DFT results

HfMoSi [Pnma] | r2SCAN | a: 6.935 Å | b: 3.482 Å | c lattice constant: 8.174 Å | density ρ: 10.18 g cm⁻³ | mean nearest-neighbor separation: 2.578 Å | average distance from Hf to its 9 nearest neighbors: 2.876 Å
Ag3SeF2 [Immm] | HSE03+SOC | electronic DOS in a window of about ±0.2 eV centered on the Fermi energy: 0.210 states/eV per atom
ZrRhZnIn [F-43m], Ta incorporated on the Zr sublattice, substitution level 1/8 | HSE06 (remark: doubtful: it includes the strain energy of another functional's geometry) | substitution energy E_sub: 1.07 eV
ZnTe [P6422], Co substituting for Zn, 1 in 12 | r2SCAN | a: 4.292 Å | c lattice constant: 9.697 Å | ⟨d_NN⟩ (dopant site, 4-fold coordination): 2.646 Å | atomic volume change ΔΩ/Ω_0: -0.559 %
CdIn2Se4 [I-42m], neutral Cd vacancy, 28-atom cell | PBEsol (remark: doubtful: the cell, or its vacuum, may be too small for this result) | calculated occupied-unoccupied gap: 0.043 eV
CaRh2Ge2 [I4/mmm] | HSE06 | electronic DOS in a window of about ±0.4 eV centered on the Fermi energy: 0.251 states/eV per atom
BaGaBO3F2 [P63/m], Cd substituting for Ga, 1 in 6 | r2SCAN | a: 4.922 Å | c lattice constant: 9.646 Å | ⟨d_NN⟩ (dopant site, 5-fold coordination): 2.157 Å | atomic volume change ΔΩ/Ω_0: 1.897 %
β-Sr2SiO4 [P21/c], Ni incorporated on the Si sublattice, substitution level 1/4 | HSE06 | calculated largest energy gap near the Fermi level: 2.272 eV | calculated occupied-unoccupied gap: 1.978 eV | net spin magnetisation per cell: 4 μ_B | largest local magnetic moment (spin contribution): 2.106 μ_B
BaSr4Ca [Amm2] | PBEsol | electronic DOS in a window of about ±0.4 eV centered on the Fermi energy: 1.553 states/eV per atom | Voigt–Reuss–Hill shear modulus: 6.91 GPa | Young's modulus (Voigt–Reuss–Hill average): 17.42 GPa | max. Γ phonon freq. (computed cell): 109.0 cm⁻¹ | mixing energy relative to Ba5Ca and Sr5Ca in the P-62m structure: 3.003 meV per atom | VRH Poisson's ratio: 0.261
Ni12Zn3Ge [Im-3m] | PBEsol | magnetic moment per atom: 0.26 μB/atom
Pb2STe [P-1], Sn incorporated on the Pb sublattice (next to 4 S and 2 Te), substitution level 1/16 | r2SCAN50 (remark: doubtful: the cells may differ in a second way, such as a distortion that only some of them made, so their differences needn't come from the stated change) | calculated largest energy gap near the Fermi level: 2.741 eV | calculated occupied-unoccupied gap: 2.741 eV
BaSrBi4O8 [Cm] | r2SCAN+D3(BJ) | conduction-band effective mass: 0.46 mₑ